DFT results

InAsO3 in Pnma (temperature: 300) was studied in Boltzmann equation in r2SCAN, where its orientationally averaged κ_lat at room temperature from r2SCAN equals 8.2 W/m-K, its lowest principal lattice thermal conductivity at room temperature from the phonon Boltzmann equation with r2SCAN force constants equals 7.48 W/m-K, its κL anisotropy (max/min) at room temperature from the r²SCAN phonon BTE equals 1.15, its mean phonon Γ/ω at room temperature (r2SCAN BTE) equals 1.82 % and its Wigner coherence term as a fraction of the total lattice thermal conductivity at room temperature (r2SCAN, Boltzmann transport) equals 4.49 %.

Within Boltzmann equation in r2SCAN, Li2Mg2Ge5O13 in P-1 (temperature: 300) is found to have an orientationally averaged κ_lat at room temperature from r2SCAN of 1.23 W/m-K, a lowest principal lattice thermal conductivity at room temperature from the phonon Boltzmann equation with r2SCAN force constants of 0.90 W/m-K, a κL anisotropy (max/min) at room temperature from the r²SCAN phonon BTE of 1.64, a mean phonon Γ/ω at room temperature (r2SCAN BTE) of 7.30 % and a Wigner coherence term as a fraction of the total lattice thermal conductivity at room temperature (r2SCAN, Boltzmann transport) of 62.00 %.

CaZn2As2 in P-3m1 (temperature: 300) was studied in Boltzmann equation in r2SCAN, where its orientationally averaged κ_lat at room temperature from r2SCAN equals 4.72 W/m-K, its lowest principal lattice thermal conductivity at room temperature from the phonon Boltzmann equation with r2SCAN force constants equals 3.31 W/m-K, its κL anisotropy (max/min) at room temperature from the r²SCAN phonon BTE equals 1.64, its mean phonon Γ/ω at room temperature (r2SCAN BTE) equals 2.16 % and its Wigner coherence term as a fraction of the total lattice thermal conductivity at room temperature (r2SCAN, Boltzmann transport) equals 3.41 %.

Within Boltzmann equation in r2SCAN, MgGeTeO6 in P312 (temperature: 300) is found to have an orientationally averaged κ_lat at room temperature from r2SCAN of 13.1 W/m-K, a lowest principal lattice thermal conductivity at room temperature from the phonon Boltzmann equation with r2SCAN force constants of 7.15 W/m-K, a κL anisotropy (max/min) at room temperature from the r²SCAN phonon BTE of 2.25, a mean phonon Γ/ω at room temperature (r2SCAN BTE) of 1.18 % and a Wigner coherence term as a fraction of the total lattice thermal conductivity at room temperature (r2SCAN, Boltzmann transport) of 1.89 %.